Within HSEsol, the (010) surface of La3Rh2In3 (space group C2/m) (7.2 Å film) (remark: doubtful: it includes the strain energy of another functional's geometry) is found to have an E_surf of 1.24 J/m².

Within r²SCAN, the orthorhombic iridium gallium germanide IrGaGe₂(010) surface (space group Cmcm) (12.8 Å film) is found to have an E_surf of 0.89 J/m².

Within GGA-PBEsol, Co substituting for Fe (site 2 of 2) in tetragonal UFe₈Al₄ intermetallic (space group I4/mmm) (12.5% Co) (remark: doubtful) is found to have a near-Fermi-level density of states (DOS, window half-width ≈ 0.4 eV) of 1.081 states/eV per atom, a spin polarisation near the Fermi level of -19.47 % and a largest atomic spin magnetic moment of 1.772 μ_B.

S substituting for Te (site 2 of 3) in Cd2ZnTe3 (space group Cc) (1 in 18) was studied in HSE06, where its calculated largest energy gap near the Fermi level equals 1.651 eV and its calculated energy separation between the highest filled and lowest empty states equals 1.651 eV.

Within HSE06, C14 Laves phase ScTc₂ (space group P6₃/mmc) is found to have a near-Fermi-level density of states (DOS, window half-width ≈ 0.4 eV) of 0.670 states/eV per atom.

Within ωB97X, rhombohedral sodium cadmium tin chloride Na₂CdSnCl₆ (space group R3) is found to have a calculated largest energy gap near the Fermi level of 8.558 eV and a calculated energy separation between the highest filled and lowest empty states of 8.558 eV.

Within vdW-DF, Nb substituting for Ni in Ni2SiO4 (space group Fd-3m) (1 in 8) is found to have a cell spin magnetic moment of 12.97 μ_B and a largest atomic spin magnetic moment of 1.528 μ_B.

Ca substituting for Cu in orthorhombic copper zinc silicon selenide (1 in 8) was studied in LDA, where its calculated largest energy gap near the Fermi level equals 0.220 eV and its calculated energy separation between the highest filled and lowest empty states equals 0.000 eV. As measured, undoped Cu2ZnSiSe4 (wurtz-stannite, Pmn21) has a band gap of 2.2 eV (300 K, indirect).

The (100) surface plane of tetragonal FePt₂Ga intermetallic (space group I4/mmm) (5.8 Å film) was studied in SCAN+rVV10, where its WF equals 5.17 eV.

monoclinic IrGeSe (space group P2₁) was studied in SCAN (remark: doubtful), where its CBM effective mass equals 1.23 m_0.

Neutral Li on the Nb site in tetragonal lithium barium niobium oxide Li₂BaNb₂O₇ (space group I4/mmm) (24-atom cell) was studied in GGA-PBEsol (remark: doubtful), where its cell spin magnetic moment equals 4 μ_B and its largest atomic spin magnetic moment equals 0.811 μ_B.

Within LDA, the cubic hafnium disulphide(001) surface (space group Fd3̄m) (10.2 Å film) (remark: doubtful: it includes the strain energy of another functional's geometry) is found to have an E_surf of 0.68 J/m².